According to LDA, Ti4C3N [R-3m] has a density of 5.26 g cm⁻³, an energy relative to the most stable decomposition products of 8 meV per atom and a Fermi-level density of states of 0.19 per eV per atom.
According to GGA-PBEsol, C40 vanadium disilicide [P6_422] has a density of 4.77 g cm⁻³, an energy relative to the most stable decomposition products of -208 meV per atom and a Fermi-level density of states of 0.70 per eV per atom. In the lab, it shows a density of 4.7 g/cm³ (hexagonal).
According to r²SCAN, AcB6 [Cmmm] has a density of 4.93 g cm⁻³, an energy relative to the most stable decomposition products of 760 meV per atom, an E_coh of 5.66 eV atom⁻¹ and a Fermi-level density of states of 0.25 per eV per atom.
At the r²SCAN level, MgNi2Si2 [I4/mmm] shows a density of 4.75 g cm⁻³, an energy relative to the most stable decomposition products of 52 meV per atom, an E_coh of 4.47 eV atom⁻¹ and a Fermi-level density of states of 0.47 per eV per atom.